First-principles data

Crystal, Space group, Functional, Result
Ca4Ni3CoSi8O24, No. 3, r2SCAN+U, mean Bader atomic volume of calcium 11.6 Å³; mean Bader atomic volume of nickel 8.7 Å³; mean Bader atomic volume of cobalt 8.9 Å³; mean Bader atomic volume of silicon 2.8 Å³; mean Bader atomic volume of oxygen 14.0 Å³
SrCa2F7, Cm, DFT-r2SCAN, mean Bader atomic volume of strontium 15.4 Å³; mean Bader atomic volume of calcium 11.6 Å³; mean Bader atomic volume of fluorine 13.5 Å³
AgTa4Se6S2, No. 12, r2SCAN+rVV10, mean Bader atomic volume of silver 18.9 Å³; mean Bader atomic volume of tantalum 13.8 Å³; mean Bader atomic volume of selenium 25.4 Å³; mean Bader atomic volume of sulfur 23.7 Å³
Yb4YO(BO3)3, No. 8, DFT-r2SCAN, mean Bader atomic volume of ytterbium 14.6 Å³; mean Bader atomic volume of yttrium 13.0 Å³; mean Bader atomic volume of boron 1.7 Å³; mean Bader atomic volume of oxygen 14.9 Å³
tysonite lanthanum fluoride, No. 165, DFT-r2SCAN, mean Bader atomic volume of lanthanum 16.9 Å³; mean Bader atomic volume of fluorine 12.6 Å³
C15H12F2O2, No. 2, r2SCAN+rVV10, mean Bader atomic volume of carbon 10.1 Å³; mean Bader atomic volume of hydrogen 6.3 Å³; mean Bader atomic volume of oxygen 15.5 Å³; mean Bader atomic volume of fluorine 16.5 Å³
PtSbS4, No. 12, r2SCAN+rVV10, mean Bader atomic volume of platinum 15.8 Å³; mean Bader atomic volume of antimony 17.0 Å³; mean Bader atomic volume of sulfur 23.6 Å³
LaPt4Au, No. 216, DFT-r2SCAN, mean Bader atomic volume of lanthanum 18.2 Å³; mean Bader atomic volume of platinum 18.1 Å³; mean Bader atomic volume of gold 20.6 Å³
Pd5AlSi, P4/mmm, DFT-r2SCAN, mean Bader atomic volume of palladium 17.3 Å³; mean Bader atomic volume of aluminum 7.5 Å³; mean Bader atomic volume of silicon 9.9 Å³
Fe3Se4S2, No. 6, DFT-r2SCAN, mean Bader atomic volume of iron 9.9 Å³; mean Bader atomic volume of selenium 18.7 Å³; mean Bader atomic volume of sulfur 17.5 Å³
LaRh3Ga2, No. 191, DFT-r2SCAN, mean Bader atomic volume of lanthanum 21.3 Å³; mean Bader atomic volume of rhodium 19.3 Å³; mean Bader atomic volume of gallium 12.9 Å³
Na4ZnPd3O8, No. 12, DFT-r2SCAN, mean Bader atomic volume of sodium 7.9 Å³; mean Bader atomic volume of zinc 10.5 Å³; mean Bader atomic volume of palladium 12.7 Å³; mean Bader atomic volume of oxygen 12.8 Å³